First-principles data

Q: What does r2SCAN molecular dynamics give for the recoil ejection of HfCl3 from the surface of amorphous HfO$_2$ after 7.5 per nm² O-to-2 Cl replacements on the bare surface (kick along the outward normal to the group HfCl3 as a whole, which has 3 Hf-Cl bonds to the surface and whose Hf lies 1.39 Å below the highest atom, 1.19 nm² cell at 0 K, one trajectory after a recoil of 4.456 eV, the departing fragment being the kicked atoms with any ligands that hung on them, less any that have broken away) (remark: a learned potential made the glass)?
A: The spin moment integrated in the departing fragment's atomic spheres at 32.04 fs is 0.00 μB, the spin moment integrated in the departing fragment's atomic spheres at 62.04 fs is 0.00 μB, the spin moment integrated in the departing fragment's atomic spheres at 95.04 fs is 0.00 μB, the spin moment integrated in the departing fragment's atomic spheres at 134.04 fs is 0.00 μB, the spin moment integrated in the departing fragment's atomic spheres at 173.04 fs is 0.00 μB and the spin moment integrated in the departing fragment's atomic spheres at 218.04 fs is 0.00 μB.

Task: estimate the optB88-vdW//rev-vdW-DF2 result for CH$_3$O on Al-terminated NiAl(100) (remark: the same calculation in rev-vdW-DF2 missed its lab check).
Answer: formation energy (gas-phase references: CH$_4$, H$_2$O, H$_2$) -0.98 eV